Calculated properties

SevenNet-l3i5 (machine-learned potential) run on C₂CrHf₄N₃ (I4mm) (remark: not the ground state) finished: formation energy = -1.20 eV/atom
RPA@r2SCAN run on PtS₂Se₄Ta₂ (P3m1) finished: formation energy = -0.53 eV/atom
TM run on Mg₂O₄SnZn (P2/m) finished: formation energy = -1.85 eV/atom
PET-OMat-S (machine-learned potential) run on Co2TaSi2 (I4/mmm) finished: formation energy = -0.49 eV/atom